AlH2(acac)(a) → AlH2(a) + acac(a) on ruthenium(0001), acac: acetylacetonate by RPBE//rev-vdW-DF2 (remark: this method puts whole depositions too far uphill) -> reaction energy with each species adsorbed separately 1.93 eV
the reaction SiHN(CH3)2* → SiN(CH3)2* + H* on Mo(321) by RPBE//rev-vdW-DF2 (remark: not checked against measurements) -> reaction energy with each species adsorbed separately -0.64 eV
clean (100) surface of TiN, reaction [CH3O]* + Ru(tmm)(CO)3 → [CH3O]Ru(tmm)(CO)2* + CO (Ru(tmm)(CO)3 = tricarbonyl(trimethylenemethane)ruthenium) at a full inhibitor layer of trimethoxy(propyl)silane (bound by Si(nPr)(OMe)3 → SiC5H13O2* + CH3O*; 1.7 per nm²), less one molecule per cell,, 1.78 nm² cell by r²SCAN+rVV10 (remark: not checked against measurements) -> ΔE_r for forming the adsorbed products from the non-interacting reactants 0.04 eV, reaction energy including product desorption, relative to the separated reactants 0.41 eV
surface step CNH2(ads) → NH2(ads) + C(ads) on C54-phase TiSi2(111) with Si termination by RPBE//rev-vdW-DF2 (remark: not checked against measurements; the surface itself rearranges) -> reaction energy with each species adsorbed separately -0.97 eV
H-transfer step from adsorbed CH3CH2CHC to the Ir(211) surface, CH3CH2CHC* → CH2CH2CHC* + H* by rev-vdW-DF2 (remark: not checked against measurements) -> reaction energy with each species adsorbed separately -0.40 eV
reaction Si2H6* + I* → SiH3SiH2* + HI* on Si-terminated tetragonal MoSi2(112) by RPBE//rev-vdW-DF2 (remark: not checked against measurements) -> reaction energy with each species adsorbed separately 0.65 eV
α-cristobalite SiO2(101) with 4.9 single silanols per nm², reaction O-Sn(NMe2)3* + H → O-Sn(NMe2)2* + HNMe2 (ligand's removal by a hydrogen atom; following O-H* + Sn(NMe2)4 → O-Sn(NMe2)3* + HNMe2; the grafted Sn is bonded to one O of the surface), 1.63 nm² cell by HSE06-D3(BJ)//r²SCAN+rVV10 (remark: not checked against measurements) -> E_rxn (separated products vs. separated reactants) -1.64 eV, reaction energy at the most stable site found, from separated reactants to separated products -1.78 eV, reaction energy from separated reactants to adsorbed products, before desorption -2.54 eV, desorption energy of the gas-phase product 0.90 eV
amorphous Si3N4 with 4.3 NH2 and 4.3 NH per nm², reaction [C2H3O2]* + Hf(MeCp)2Me2 → Me* + [C2H3O2]Hf(MeCp)2Me (Hf(MeCp)2Me2 = dimethylbis(methylcyclopentadienyl)hafnium) at a full inhibitor layer of acetic acid (bound by AcOH + NH2* → C2H3O2* + NH3; 4.3 per nm²), 1.16 nm² cell by ωB97M-V//r²SCAN+rVV10 (remark: not checked against measurements; its edge-sharing tetrahedra may be unusually reactive; one patch of a glass that a learned potential made; the slab has a lower form) -> ΔE_r for forming the adsorbed products from the non-interacting reactants -1.68 eV, reaction energy including product desorption, relative to the separated reactants -0.59 eV